Computed values

According to B3LYP-D4/C-PCM, the first transition state in the aqueous cleavage of the Si-O bond of SiF3-OHf(OH)3 (a cluster model of a silicate of Hf) by HF2⁻ (3 further explicit waters, etchant at 1 mol/L, associative path; at this point: Si-F forms) has a r(Si–O_leaving) of 1.575 angstrom, an imaginary frequency magnitude of 87 cm-1, a length of the partially formed Si-F bond of 2.420 angstrom and a ∠(incoming group···central atom–leaving group) of 83 °. At the B3LYP-D4/C-PCM level, the third transition state in the aqueous cleavage of the Si-O bond of Si(OSiH3)2(CH3)-OSiH3 (a cluster model of a low-k organosilicate) by HF with H3O⁺ (3 further explicit waters, etchant at 1 mol/L, its parts already together, associative path; at this point: Si-O breaks) shows a r(Si–O_leaving) of 2.209 angstrom and an imaginary frequency magnitude of 67 cm-1.